DFT (LDA) run on BeZn₂CdSe₄ [#111] (remark: doubtful: it includes the strain energy of another functional's geometry) finished: enthalpy of mixing ΔH_mix from the P4̄3m end members BeZn₃Se₄ and BeCd₃Se₄ = 14.26 meV per atom